Relaxed structures from a DFT study of an adlayer of CoCp on Co/Si-terminated CoSi2(110)

They can include metastable forms and reference structures, such as a clean host or a free molecule. Learned potentials proposed many of the starting structures, and made any amorphous part.

A slab (C25Co45H25Si80), relaxed in rev-vdW-DF2 with the first 72 atoms held:
175
Lattice="13.1029 0 0 -4.3676 12.3535 0 0 0 27.5" pbc="T T F"
Co 0 0 6
Co 6.551 0 6
Si 2.184 0.772 6
Si 8.735 0.772 6
Si 0 2.316 6
Si 6.551 2.316 6
Co 2.184 3.088 6
Co 8.735 3.088 6
Si 4.368 3.861 6
Si 10.919 3.861 6
Si 2.184 5.405 6
Si 8.735 5.405 6
Co -2.184 6.177 6
Co 4.368 6.177 6
Si 0 6.949 6
Si 6.551 6.949 6
Si -2.184 8.493 6
Si 4.368 8.493 6
Co 0 9.265 6
Co 6.552 9.265 6
Si 2.184 10.037 6
Si 8.735 10.037 6
Si 0 11.581 6
Si 6.551 11.581 6
Co 3.276 0 7.891
Co 9.827 0 7.891
Si 5.46 0.772 7.891
Si 12.011 0.772 7.891
Si 3.276 2.316 7.891
Si 9.827 2.316 7.891
Co -1.092 3.088 7.891
Co 5.459 3.088 7.891
Si 1.092 3.861 7.891
Si 7.643 3.861 7.891
Si -1.092 5.405 7.891
Si 5.46 5.405 7.891
Co 1.092 6.177 7.891
Co 7.643 6.177 7.891
Si 3.276 6.949 7.891
Si 9.827 6.949 7.891
Si 1.092 8.493 7.891
Si 7.643 8.493 7.891
Co -3.276 9.265 7.891
Co 3.276 9.265 7.891
Si -1.092 10.037 7.891
Si 5.46 10.037 7.891
Si -3.276 11.581 7.891
Si 3.276 11.581 7.891
Co 0 0 9.783
Co 6.551 0 9.783
Si 2.184 0.772 9.783
Si 8.735 0.772 9.783
Si 0 2.316 9.783
Si 6.551 2.316 9.783
Co 2.184 3.088 9.783
Co 8.735 3.088 9.783
Si 4.368 3.861 9.783
Si 10.919 3.861 9.783
Si 2.184 5.405 9.783
Si 8.735 5.405 9.783
Co -2.184 6.177 9.783
Co 4.368 6.177 9.783
Si 0 6.949 9.783
Si 6.551 6.949 9.783
Si -2.184 8.493 9.783
Si 4.368 8.493 9.783
Co 0 9.265 9.783
Co 6.552 9.265 9.783
Si 2.184 10.037 9.783
Si 8.735 10.037 9.783
Si 0 11.581 9.783
Si 6.551 11.581 9.783
Co 11.94 3.08 11.623
Si -1.052 5.369 11.582
Si 5.474 5.424 11.611
Si 1.104 8.472 11.628
Co 9.82 0.015 11.732
Si 5.471 0.731 11.68
Si 12.022 0.77 11.686
Si 3.246 2.298 11.687
Si 9.783 2.352 11.736
Co 5.483 3.082 11.713
Si 1.071 3.828 11.658
Si 7.69 3.852 11.664
Co 1.082 6.179 11.663
Si 3.303 6.954 11.677
Si 9.912 6.982 11.671
Si 7.608 8.537 11.692
Co 3.278 9.275 11.651
Co 9.801 9.288 11.662
Si -1.068 9.978 11.703
Si 5.441 10.049 11.656
Si -3.284 11.623 11.687
Si 3.258 11.578 11.674
Co -1.067 12.317 11.702
Co 7.695 6.153 11.845
Si 2.303 5.36 13.448
Si 2.14 0.782 13.5
Si -0.046 2.37 13.48
Si 10.96 3.969 13.52
Co 4.448 6.102 13.501
Co -1.686 6.317 13.517
Si 6.505 7.19 13.479
Si -2.221 8.534 13.506
Co 6.469 9.439 13.538
Si 8.759 10.032 13.503
Si 0.039 11.375 13.523
Co 2.147 12.233 13.543
Co 0.008 0.058 13.561
Si 8.813 0.831 13.563
Si 6.496 2.184 13.6
Co 2.097 3.091 13.598
Si 4.218 3.743 13.56
Si 9.135 5.625 13.574
Si 4.27 8.438 13.581
Co -0.001 8.941 13.586
Si 2.127 9.909 13.562
Co 8.689 3.242 13.664
Co 6.393 4.458 13.671
Si 6.525 11.752 13.713
Si 0.506 6.719 13.991
Co -0.452 4.11 15.039
Co 2.244 8.146 15.059
Co 7.618 1.288 15.311
C 7.803 4.505 15.333
C 8.327 5.93 15.296
C 7.056 6.789 15.278
Co 7.819 10.825 15.305
C 5.901 5.809 15.403
C 6.4 4.496 15.643
H 8.439 3.663 15.669
H 4.914 6.107 15.764
H 11.721 1.671 16.014
H 7.03 7.624 15.983
H 5.849 3.696 16.131
H 9.034 6.176 16.107
C 12.077 2.648 16.337
H -2.653 10.594 16.307
H 1.797 11.508 16.341
H 4.553 11.487 16.438
H 1.207 2.363 16.547
H 10.194 3.87 16.454
C 0.335 3.009 16.623
C 11.273 3.813 16.551
H 2.851 5.813 16.605
H 4.637 7.861 16.624
H 8.816 8.473 16.553
C -3.696 10.628 16.617
C 2.451 12.321 16.633
C 2.615 6.87 16.696
C 3.555 7.94 16.676
C 8.529 9.504 16.736
C 3.886 12.301 16.714
H 0.368 6.92 16.842
C 1.31 7.45 16.799
C 2.839 9.166 16.788
H 3.298 10.137 16.85
C 1.449 8.869 16.857
H 0.633 9.583 16.938
C 8.665 11.801 16.942
H 0.325 0.455 16.963
C 6.376 1.277 17.005
H 5.338 1.602 17.04
C 0.355 4.373 17.026
C -0.977 4.874 16.971
C 8.683 1.246 17.122
C 7.24 9.988 17.124
H -1.313 5.878 17.219
H 9.711 1.566 17.272
C 7.525 2.056 17.316
H 6.353 9.388 17.315
C 7.329 11.408 17.264
H 1.233 4.914 17.351
H 6.527 12.066 17.581
H 7.525 3.086 17.662

A slab (C25Co45H25Si80), relaxed in rev-vdW-DF2 with the first 72 atoms held:
175
Lattice="13.1029 0 0 -4.3676 12.3535 0 0 0 27.5" pbc="T T F"
Co 0 0 6
Co 6.551 0 6
Si 2.184 0.772 6
Si 8.735 0.772 6
Si 0 2.316 6
Si 6.551 2.316 6
Co 2.184 3.088 6
Co 8.735 3.088 6
Si 4.368 3.861 6
Si 10.919 3.861 6
Si 2.184 5.405 6
Si 8.735 5.405 6
Co -2.184 6.177 6
Co 4.368 6.177 6
Si 0 6.949 6
Si 6.551 6.949 6
Si -2.184 8.493 6
Si 4.368 8.493 6
Co 0 9.265 6
Co 6.552 9.265 6
Si 2.184 10.037 6
Si 8.735 10.037 6
Si 0 11.581 6
Si 6.551 11.581 6
Co 3.276 0 7.891
Co 9.827 0 7.891
Si 5.46 0.772 7.891
Si 12.011 0.772 7.891
Si 3.276 2.316 7.891
Si 9.827 2.316 7.891
Co -1.092 3.088 7.891
Co 5.459 3.088 7.891
Si 1.092 3.861 7.891
Si 7.643 3.861 7.891
Si -1.092 5.405 7.891
Si 5.46 5.405 7.891
Co 1.092 6.177 7.891
Co 7.643 6.177 7.891
Si 3.276 6.949 7.891
Si 9.827 6.949 7.891
Si 1.092 8.493 7.891
Si 7.643 8.493 7.891
Co -3.276 9.265 7.891
Co 3.276 9.265 7.891
Si -1.092 10.037 7.891
Si 5.46 10.037 7.891
Si -3.276 11.581 7.891
Si 3.276 11.581 7.891
Co 0 0 9.783
Co 6.551 0 9.783
Si 2.184 0.772 9.783
Si 8.735 0.772 9.783
Si 0 2.316 9.783
Si 6.551 2.316 9.783
Co 2.184 3.088 9.783
Co 8.735 3.088 9.783
Si 4.368 3.861 9.783
Si 10.919 3.861 9.783
Si 2.184 5.405 9.783
Si 8.735 5.405 9.783
Co -2.184 6.177 9.783
Co 4.368 6.177 9.783
Si 0 6.949 9.783
Si 6.551 6.949 9.783
Si -2.184 8.493 9.783
Si 4.368 8.493 9.783
Co 0 9.265 9.783
Co 6.552 9.265 9.783
Si 2.184 10.037 9.783
Si 8.735 10.037 9.783
Si 0 11.581 9.783
Si 6.551 11.581 9.783
Co 9.847 0.02 11.613
Co 3.273 9.265 11.589
Co 3.261 0.025 11.683
Si 5.495 0.747 11.699
Si 12.03 0.752 11.686
Si 3.238 2.34 11.706
Si 9.813 2.325 11.684
Co 5.452 3.091 11.693
Si 1.137 3.848 11.709
Si 7.657 3.834 11.681
Si -1.13 5.424 11.705
Si 5.45 5.439 11.681
Co 7.659 6.178 11.68
Si 9.87 6.933 11.709
Si 3.297 6.952 11.671
Si 1.078 8.52 11.669
Si 7.607 8.52 11.7
Co -3.264 9.247 11.703
Si -1.077 10.038 11.681
Si 5.457 10.04 11.664
Si -3.294 11.582 11.682
Si 3.284 11.587 11.659
Co -1.085 3.088 11.758
Co 1.099 6.185 11.759
Si 8.778 0.722 13.52
Si 6.605 2.232 13.491
Si 4.391 3.859 13.486
Si 8.703 5.427 13.502
Si -0.047 6.927 13.531
Si 6.515 7.021 13.472
Si 4.288 8.561 13.523
Co 0.044 9.336 13.54
Si 2.252 10.007 13.488
Si 8.638 10.027 13.49
Si 0.073 11.599 13.476
Si 6.488 11.588 13.526
Co 8.697 12.292 13.545
Si 2.268 0.761 13.59
Si 0.046 2.34 13.555
Co 8.714 3.022 13.56
Co 2.209 3.091 13.641
Si 10.938 3.859 13.59
Si 2.161 5.407 13.605
Co 10.899 6.189 13.637
Co 4.386 6.269 13.558
Si -2.246 8.52 13.625
Co 6.422 9.317 13.626
Co 2.276 12.265 13.615
Co 4.584 11.171 14.928
Co 0.956 1.313 15.294
Co 9.655 4.538 15.266
Co 3.495 4.762 15.265
Co -0.867 7.949 15.301
H 1.805 8.004 15.94
H 0.407 10.351 16.125
H 11.466 0.97 16.161
H 5.982 3.902 16.203
H 8.738 11.149 16.153
C 0.832 8.147 16.404
H 6.867 0.026 16.478
C 12.485 0.936 16.531
C 5.042 4.321 16.542
H 7.284 5.485 16.47
H 5.37 6.55 16.47
C 0.079 9.37 16.457
H 2.619 9.684 16.523
C 3.405 11.778 16.538
C -4.114 12.15 16.494
C 3.467 10.351 16.56
H 9.388 0.97 16.689
H 7.857 2.828 16.71
C 8.248 5.046 16.691
C 4.708 5.708 16.66
H 5.207 8.946 16.697
C 4.829 9.964 16.663
C 5.623 11.151 16.723
C 4.742 12.276 16.653
H 3.834 2.473 16.815
C 8.558 3.654 16.801
H 9.525 6.868 16.78
H 6.698 11.18 16.848
C 3.886 3.554 16.875
C 9.449 5.791 16.876
C 1.525 0.209 16.999
C 0.04 7.113 16.995
C 0.119 2.039 17.071
C 9.955 3.545 17.078
C 10.508 4.861 17.117
C 3.349 5.794 17.085
H 0.342 6.073 17.088
C -1.178 9.072 17.069
H -1.953 11.945 17.088
H 10.511 2.628 17.244
H -0.259 3.048 17.215
C 2.835 4.467 17.21
H -1.549 5.094 17.277
H 2.805 6.709 17.291
H -1.987 9.774 17.253
C 1.429 1.578 17.372
C -1.189 7.693 17.417
H 1.821 4.213 17.502
H 2.208 2.146 17.859
H -1.979 7.193 17.961

A slab (C30Co46H30Si80), relaxed in rev-vdW-DF2 with the first 72 atoms held:
186
Lattice="13.1029 0 0 -4.3676 12.3535 0 0 0 27.5" pbc="T T F"
Co 0 0 6
Co 6.551 0 6
Si 2.184 0.772 6
Si 8.735 0.772 6
Si 0 2.316 6
Si 6.551 2.316 6
Co 2.184 3.088 6
Co 8.735 3.088 6
Si 4.368 3.861 6
Si 10.919 3.861 6
Si 2.184 5.405 6
Si 8.735 5.405 6
Co -2.184 6.177 6
Co 4.368 6.177 6
Si 0 6.949 6
Si 6.551 6.949 6
Si -2.184 8.493 6
Si 4.368 8.493 6
Co 0 9.265 6
Co 6.552 9.265 6
Si 2.184 10.037 6
Si 8.735 10.037 6
Si 0 11.581 6
Si 6.551 11.581 6
Co 3.276 0 7.891
Co 9.827 0 7.891
Si 5.46 0.772 7.891
Si 12.011 0.772 7.891
Si 3.276 2.316 7.891
Si 9.827 2.316 7.891
Co -1.092 3.088 7.891
Co 5.459 3.088 7.891
Si 1.092 3.861 7.891
Si 7.643 3.861 7.891
Si -1.092 5.405 7.891
Si 5.46 5.405 7.891
Co 1.092 6.177 7.891
Co 7.643 6.177 7.891
Si 3.276 6.949 7.891
Si 9.827 6.949 7.891
Si 1.092 8.493 7.891
Si 7.643 8.493 7.891
Co -3.276 9.265 7.891
Co 3.276 9.265 7.891
Si -1.092 10.037 7.891
Si 5.46 10.037 7.891
Si -3.276 11.581 7.891
Si 3.276 11.581 7.891
Co 0 0 9.783
Co 6.551 0 9.783
Si 2.184 0.772 9.783
Si 8.735 0.772 9.783
Si 0 2.316 9.783
Si 6.551 2.316 9.783
Co 2.184 3.088 9.783
Co 8.735 3.088 9.783
Si 4.368 3.861 9.783
Si 10.919 3.861 9.783
Si 2.184 5.405 9.783
Si 8.735 5.405 9.783
Co -2.184 6.177 9.783
Co 4.368 6.177 9.783
Si 0 6.949 9.783
Si 6.551 6.949 9.783
Si -2.184 8.493 9.783
Si 4.368 8.493 9.783
Co 0 9.265 9.783
Co 6.552 9.265 9.783
Si 2.184 10.037 9.783
Si 8.735 10.037 9.783
Si 0 11.581 9.783
Si 6.551 11.581 9.783
Si -1.057 5.342 11.537
Si -1.179 10.109 11.519
Co 11.967 3.059 11.649
Si 1.048 3.895 11.615
Si 5.396 5.367 11.643
Si 3.219 6.932 11.601
Si 1.123 8.598 11.6
Si 3.276 11.557 11.631
Co 3.248 0.027 11.743
Si 5.49 0.722 11.68
Si 12.019 0.778 11.664
Si 3.235 2.381 11.663
Si 9.788 2.386 11.746
Co 5.501 3.009 11.742
Si 7.673 3.801 11.731
Si 9.96 6.987 11.68
Si 7.6 8.47 11.705
Co 9.808 9.243 11.713
Co 3.329 9.251 11.654
Si 5.476 10.045 11.657
Si -3.315 11.622 11.697
Co 9.822 0.028 11.764
Co 7.675 6.122 11.811
Co 1.014 6.276 11.856
Si 8.632 0.888 13.409
Co 0.05 10.017 13.367
Si 8.68 10.089 13.443
Co -0.02 0.09 13.53
Si 2.074 1.08 13.514
Si 9.203 5.643 13.512
Co 3.976 5.913 13.462
Co -1.488 6.335 13.457
Si 6.355 6.934 13.476
Si 4.252 8.217 13.528
Si -1.875 8.643 13.482
Co 6.411 9.242 13.54
Co 2.037 3.453 13.57
Si 11.052 3.997 13.552
Si 2.282 9.781 13.609
Si 6.544 11.585 13.592
Co 2.146 12.068 13.558
Si -0.039 2.42 13.665
Co 8.745 3.368 13.727
Si 4.239 3.525 13.679
Co 6.256 4.435 13.661
Si 0.423 7.722 13.768
Si -0.079 12.261 13.81
Si 6.087 1.97 14.035
Si 1.647 5.651 14.104
Co 3.725 1.69 15.101
Co -0.28 4.336 15.081
Co 2.437 7.725 15.121
C 8.489 6.112 15.203
Co 7.847 1.209 15.35
C 7.067 6.671 15.253
Co 7.689 10.672 15.294
C 8.375 4.59 15.415
C 6.182 5.477 15.504
C 6.965 4.315 15.624
H 5.169 5.573 15.898
H 9.161 6.639 15.891
H 6.951 7.506 15.946
H 3.431 10.233 15.858
H 4.91 11.244 15.946
H 10.579 1.163 15.992
H 6.648 3.396 16.107
H 9.092 4.135 16.09
H -2.842 11.136 16.092
H 10.457 5.471 16.165
H 1.262 1.229 16.318
H 5.043 8.122 16.255
H 9.369 8.626 16.317
C 3.135 9.288 16.286
C 9.596 1.024 16.434
C -1.692 5.046 16.423
H -0.423 6.865 16.414
C 4.514 12.144 16.402
C 3.985 8.156 16.487
C -3.798 10.857 16.515
C 2.298 1.411 16.575
C -0.505 5.798 16.583
C 8.816 9.516 16.608
C 3.313 0.416 16.712
C 2.918 2.688 16.75
H 10.998 2.857 16.711
H 2.438 3.648 16.651
C 11.696 3.678 16.725
C 1.828 8.954 16.745
H 0.953 9.601 16.712
H -1.168 11.692 16.654
C 4.545 1.078 16.943
H 5.492 0.576 17.02
C 4.307 2.481 16.981
C 0.521 4.893 16.984
C 8.276 11.735 16.989
H 12.684 0.464 17.055
C 8.789 1.968 17.138
C -0.042 3.59 17.083
C 3.198 7.125 17.073
C 7.489 9.574 17.132
C 3.267 12.335 17.068
H 5.035 3.263 17.172
H 1.543 5.16 17.218
H 2.517 11.572 17.246
C 1.883 7.634 17.261
H 0.467 2.702 17.431
H 9.048 2.983 17.418
H 3.556 6.141 17.371
H 6.855 8.731 17.391
C 7.17 10.934 17.386
C 7.589 1.331 17.525
H 1.073 7.131 17.769
H 6.247 11.297 17.825
H 6.804 1.79 18.118

A slab (C30Co46H30Si80), relaxed in rev-vdW-DF2 with the first 72 atoms held:
186
Lattice="13.1029 0 0 -4.3676 12.3535 0 0 0 27.5" pbc="T T F"
Co 0 0 6
Co 6.551 0 6
Si 2.184 0.772 6
Si 8.735 0.772 6
Si 0 2.316 6
Si 6.551 2.316 6
Co 2.184 3.088 6
Co 8.735 3.088 6
Si 4.368 3.861 6
Si 10.919 3.861 6
Si 2.184 5.405 6
Si 8.735 5.405 6
Co -2.184 6.177 6
Co 4.368 6.177 6
Si 0 6.949 6
Si 6.551 6.949 6
Si -2.184 8.493 6
Si 4.368 8.493 6
Co 0 9.265 6
Co 6.552 9.265 6
Si 2.184 10.037 6
Si 8.735 10.037 6
Si 0 11.581 6
Si 6.551 11.581 6
Co 3.276 0 7.891
Co 9.827 0 7.891
Si 5.46 0.772 7.891
Si 12.011 0.772 7.891
Si 3.276 2.316 7.891
Si 9.827 2.316 7.891
Co -1.092 3.088 7.891
Co 5.459 3.088 7.891
Si 1.092 3.861 7.891
Si 7.643 3.861 7.891
Si -1.092 5.405 7.891
Si 5.46 5.405 7.891
Co 1.092 6.177 7.891
Co 7.643 6.177 7.891
Si 3.276 6.949 7.891
Si 9.827 6.949 7.891
Si 1.092 8.493 7.891
Si 7.643 8.493 7.891
Co -3.276 9.265 7.891
Co 3.276 9.265 7.891
Si -1.092 10.037 7.891
Si 5.46 10.037 7.891
Si -3.276 11.581 7.891
Si 3.276 11.581 7.891
Co 0 0 9.783
Co 6.551 0 9.783
Si 2.184 0.772 9.783
Si 8.735 0.772 9.783
Si 0 2.316 9.783
Si 6.551 2.316 9.783
Co 2.184 3.088 9.783
Co 8.735 3.088 9.783
Si 4.368 3.861 9.783
Si 10.919 3.861 9.783
Si 2.184 5.405 9.783
Si 8.735 5.405 9.783
Co -2.184 6.177 9.783
Co 4.368 6.177 9.783
Si 0 6.949 9.783
Si 6.551 6.949 9.783
Si -2.184 8.493 9.783
Si 4.368 8.493 9.783
Co 0 9.265 9.783
Co 6.552 9.265 9.783
Si 2.184 10.037 9.783
Si 8.735 10.037 9.783
Si 0 11.581 9.783
Si 6.551 11.581 9.783
Co 9.784 0.036 11.672
Si 5.486 0.748 11.697
Si 12.013 0.75 11.661
Si 3.25 2.341 11.697
Si 9.826 2.338 11.661
Co -1.048 3.052 11.672
Co 5.46 3.097 11.737
Si 1.125 3.821 11.702
Si 7.659 3.858 11.654
Si -1.109 5.399 11.662
Si 5.422 5.429 11.703
Co 1.076 6.182 11.734
Co 7.611 6.21 11.664
Si 3.317 6.935 11.695
Si 9.842 6.927 11.662
Si 1.05 8.507 11.695
Si 7.628 8.515 11.662
Co -3.243 9.232 11.664
Co 3.292 9.26 11.734
Si -1.054 10.013 11.703
Si 5.477 10.043 11.662
Si -3.291 11.584 11.654
Si 3.243 11.621 11.702
Co -1.091 12.344 11.736
Si 10.922 3.875 13.438
Si 2.212 5.399 13.45
Si 8.769 5.365 13.383
Si 2.154 10.044 13.448
Si 8.702 10.077 13.382
Si 6.549 11.567 13.44
Si 2.193 0.805 13.528
Si 6.543 2.285 13.533
Co 8.789 3.121 13.518
Co 10.889 6.131 13.535
Co 6.582 9.311 13.534
Co 8.682 12.321 13.518
Co 6.566 0.024 13.618
Si 8.751 0.739 13.617
Si -0.015 2.349 13.62
Co 2.169 3.065 13.618
Si 4.383 3.842 13.586
Co 4.403 6.188 13.622
Si 6.562 6.915 13.561
Si -0.02 6.984 13.58
Si -2.193 8.525 13.561
Si 4.389 8.457 13.579
Co -0.035 9.253 13.622
Si -0.014 11.599 13.587
Co 0.933 1.139 15.319
Co 7.812 1.945 15.319
Co 3.188 4.69 15.254
Co 1.183 10.751 15.255
Co -1.386 7.429 15.358
Co 5.755 8.012 15.357
H 9.417 5.951 15.887
H 8.059 9.481 15.882
H -2.717 10.857 15.945
H 9.754 3.869 16.043
H 7.115 4.58 15.971
H 3.158 9.04 16.147
H 7.744 11.555 16.056
H 1.208 6.386 16.163
C 8.918 3.295 16.421
C 7.536 3.674 16.407
C 10.246 6.446 16.379
C 7.228 8.991 16.376
C -3.137 11.758 16.391
C 8.582 12.13 16.427
H 0.881 3.733 16.476
H -1.304 4.822 16.514
C 1.958 5.694 16.528
C 2.415 9.736 16.517
H 5.682 10.621 16.505
H 3.503 11.691 16.463
C 1.79 4.285 16.684
C -1.606 5.847 16.721
H 7.971 6.889 16.738
H 3.734 7.003 16.737
H 0.633 8.437 16.736
H 9.496 8.547 16.733
C 5.98 9.596 16.716
C 2.593 11.144 16.676
C 3.308 6.018 16.826
C 7.191 7.629 16.823
C 10.279 7.809 16.821
C 1.065 9.419 16.825
C 1.975 0.454 17.024
C 6.795 2.625 17.043
H 3.055 0.481 17.138
C -0.251 1.042 17.082
C 9.018 2.024 17.064
C 3.057 3.738 17.07
C 1.331 11.697 17.073
H 5.475 0.391 17.235
H 9.928 1.455 17.231
H 5.717 2.604 17.175
H 3.289 2.691 17.227
C 3.993 4.812 17.159
C 0.39 10.628 17.166
H 11.942 1.604 17.268
H 5.044 4.708 17.405
C -0.836 6.828 17.41
C 5.206 8.62 17.408
H -0.658 10.737 17.423
C 1.054 1.436 17.475
C 7.716 1.634 17.473
C 5.951 7.418 17.47
C -1.586 8.027 17.467
H 0.135 6.667 17.866
H 4.234 8.785 17.862
H 7.483 0.746 18.045
H 1.291 2.322 18.05
H 5.647 6.506 17.967
H -1.285 8.943 17.96

A slab (C30Co46H30Si80), relaxed in rev-vdW-DF2 with the first 72 atoms held:
186
Lattice="13.1029 0 0 -4.3676 12.3535 0 0 0 27.5" pbc="T T F"
Co 0 0 6
Co 6.551 0 6
Si 2.184 0.772 6
Si 8.735 0.772 6
Si 0 2.316 6
Si 6.551 2.316 6
Co 2.184 3.088 6
Co 8.735 3.088 6
Si 4.368 3.861 6
Si 10.919 3.861 6
Si 2.184 5.405 6
Si 8.735 5.405 6
Co -2.184 6.177 6
Co 4.368 6.177 6
Si 0 6.949 6
Si 6.551 6.949 6
Si -2.184 8.493 6
Si 4.368 8.493 6
Co 0 9.265 6
Co 6.552 9.265 6
Si 2.184 10.037 6
Si 8.735 10.037 6
Si 0 11.581 6
Si 6.551 11.581 6
Co 3.276 0 7.891
Co 9.827 0 7.891
Si 5.46 0.772 7.891
Si 12.011 0.772 7.891
Si 3.276 2.316 7.891
Si 9.827 2.316 7.891
Co -1.092 3.088 7.891
Co 5.459 3.088 7.891
Si 1.092 3.861 7.891
Si 7.643 3.861 7.891
Si -1.092 5.405 7.891
Si 5.46 5.405 7.891
Co 1.092 6.177 7.891
Co 7.643 6.177 7.891
Si 3.276 6.949 7.891
Si 9.827 6.949 7.891
Si 1.092 8.493 7.891
Si 7.643 8.493 7.891
Co -3.276 9.265 7.891
Co 3.276 9.265 7.891
Si -1.092 10.037 7.891
Si 5.46 10.037 7.891
Si -3.276 11.581 7.891
Si 3.276 11.581 7.891
Co 0 0 9.783
Co 6.551 0 9.783
Si 2.184 0.772 9.783
Si 8.735 0.772 9.783
Si 0 2.316 9.783
Si 6.551 2.316 9.783
Co 2.184 3.088 9.783
Co 8.735 3.088 9.783
Si 4.368 3.861 9.783
Si 10.919 3.861 9.783
Si 2.184 5.405 9.783
Si 8.735 5.405 9.783
Co -2.184 6.177 9.783
Co 4.368 6.177 9.783
Si 0 6.949 9.783
Si 6.551 6.949 9.783
Si -2.184 8.493 9.783
Si 4.368 8.493 9.783
Co 0 9.265 9.783
Co 6.552 9.265 9.783
Si 2.184 10.037 9.783
Si 8.735 10.037 9.783
Si 0 11.581 9.783
Si 6.551 11.581 9.783
Si 3.294 2.314 11.648
Co -1.047 3.097 11.589
Co 5.463 12.306 11.627
Si 5.498 0.784 11.684
Si 12.017 0.771 11.653
Si 9.867 2.301 11.663
Si 1.147 3.846 11.658
Si 7.702 3.846 11.676
Si -1.132 5.403 11.672
Si 5.393 5.436 11.746
Co 1.057 6.171 11.736
Co 7.589 6.209 11.734
Si 3.271 6.94 11.669
Si 9.817 6.912 11.682
Si 1.046 8.51 11.719
Si 7.632 8.504 11.674
Co -3.266 9.26 11.695
Si -1.064 9.989 11.703
Si 5.488 10.003 11.693
Si -3.302 11.596 11.693
Si 3.28 11.614 11.676
Co -1.066 12.322 11.672
Co 5.451 3.107 11.756
Co 3.248 9.3 11.752
Si 0.051 2.345 13.411
Co 6.663 0.086 13.526
Si 2.139 0.763 13.454
Si 6.758 2.388 13.52
Co 2.233 3.02 13.524
Si 8.709 5.314 13.507
Si 2.207 5.417 13.497
Si 4.359 8.44 13.453
Si -2.248 8.451 13.506
Si 8.709 10.108 13.52
Si -0.032 11.552 13.484
Si 6.583 11.561 13.475
Co 13.055 0.093 13.597
Si 8.898 0.765 13.594
Co 8.964 3.046 13.617
Si 11.09 3.789 13.553
Co 10.864 6.067 13.559
Co 4.271 6.218 13.617
Si -0.026 6.911 13.598
Co -0.023 9.246 13.643
Co 6.607 9.244 13.584
Si 2.129 10.062 13.613
Si 6.522 6.448 13.903
Si 4.926 4.05 13.957
Co 10.838 0.948 15.008
Co 7.168 4.201 15.031
Co 3.064 4.39 15.249
Co -1.279 7.654 15.293
Co 5.454 7.973 15.27
Co 1.106 11.195 15.306
H 5.036 1.556 15.576
H 0.337 4.668 15.784
H 5.083 10.67 15.788
H 0.452 0.483 15.946
H 1.442 2.177 16.02
H 7.528 0.528 16.087
C 5.275 0.671 16.158
C 12.53 0.713 16.238
H 3.004 9.011 16.198
H 9.704 4.253 16.275
C 1.277 4.412 16.271
C 5.14 9.71 16.29
H 7.317 11.031 16.322
C 6.579 0.138 16.436
C 1.869 3.11 16.355
H 8.117 6.454 16.436
H -0.652 2.951 16.491
C 8.643 4.269 16.506
H 9.393 8.469 16.471
C 4.029 8.83 16.511
C 7.16 12.082 16.484
C 11.964 1.986 16.55
C 7.806 5.423 16.57
H -1.564 10.084 16.588
H 8.167 2.099 16.727
C 7.827 3.122 16.723
C -2.695 8.158 16.712
H -1.133 12.294 16.743
C 6.469 4.968 16.792
H 5.583 5.583 16.781
C -1.554 9.018 16.781
C 6.305 9.067 16.831
C -0.053 12.162 16.777
C 6.491 3.555 16.918
C 2.167 5.337 16.9
H 7.328 9.42 16.859
C 10.354 0.384 16.971
C 10.645 1.775 17.016
C 3.106 3.239 17.045
H 10.231 5.942 17.017
H 2 6.408 16.968
C -2.253 6.824 16.962
H 5.643 2.915 17.116
C -0.408 8.204 17.07
H 0.62 8.542 17.146
C -0.852 6.855 17.197
C 4.506 7.691 17.213
C 2.043 11.325 17.242
H 3.754 2.411 17.315
H 5.075 12.258 17.316
H 10.005 2.548 17.417
C 3.284 4.606 17.393
H -0.237 5.998 17.447
C 5.896 7.845 17.424
C 0.655 11.131 17.455
H 3.896 6.876 17.566
H 2.842 10.71 17.646
H 4.104 4.984 17.992
H 6.543 7.176 17.979
H 0.211 10.363 18.075
